Calculated properties

3R-moly disulfide, F at the S position, at the 3a Wyckoff position with 3 Mo nearest neighbours, average distance 2.40 Å by DFT-HSE06 → distance from the F atom to its nearest neighbour, Mo (charge 0) 2.14 Å, displacement of the F atom from the lattice site (charge 0) 0.36 Å, distance from the F atom to its nearest neighbour, Mo (charge -1) 2.09 Å, displacement of the F atom from the lattice site (charge -1) 0.30 Å